Calculated properties

Q: What does DD-PBE0 on HSE06 geometries give for the complex formed by a substitutional Ge dopant and a substitutional Be dopant (GeC–BeC) in cubic diamond (carbon) (charge -1, spin 1/2, about C3v symmetry, nucleus: C with 3 C at 1.51 to 1.52 Å and 1 Ge at 1.80 Å, 1.8 Å from the atom with the most spin, mean of 3 alike)?
A: The ¹³C Fermi contact term a is 10.4 MHz, the anisotropic ¹³C HFC A_aniso (A∥ = A_iso + 2A_aniso) is 2.94 MHz and the spin density integrated over the atom's Voronoi cell is 0.025 electrons.

Task: estimate the DD-PBE0 on HSE06 geometries result for the complex formed by a Mg dopant on a Si site and a Be dopant on a Si site (MgSi–BeSi) in 4H-carborundum (4H polytype, charge -1, spin 1/2, on the hexagonal site of Si and the hexagonal site of Si, about C1 symmetry, nucleus: C with 3 Si at 1.86 to 1.91 Å, 5.5 Å from the atom with the most spin) (remark: may be spin-contaminated).
Answer: ¹³C Fermi contact term a -23.5 MHz, anisotropic ¹³C HFC A_aniso (A∥ = A_iso + 2A_aniso) -14.4 MHz and spin density integrated over the atom's Voronoi cell -0.154 electrons